L21-AlNi₂Ti; PET-OMat-S (machine-learned potential); atomic volume: 13 A^3/atom
ScIn₂BN₄ (Cm); LDA; atomic volume: 12 A^3/atom